Computed values

According to rev-vdW-DF2, nitrogen interstitial in the subsurface region of tetragonal WSi<sub>2</sub>(112) (Si-terminated) (N coverage of 1.2 atoms/nm², most favorable site 2.15 to 4.3 Å beneath the surface) has a maximum host-atom displacement Δr<sub>max</sub> of 0.47 Å and a host strain energy E<sub>strain</sub> of 1.42 eV.
At the DFT (r2SCAN) level, monoclinic (P21/c) HfO2 with Al on 6.25% of the cation sites, Ce on 3.12% of the cation sites and compensating vacancies on 1.56% of the O sites (stress-free, one quasi-random Hf29Al2CeO63 cell) (remark: not checked against measurements) shows an energy above the polar orthorhombic phase (Pca2_1) of -47.4 meV per formula unit.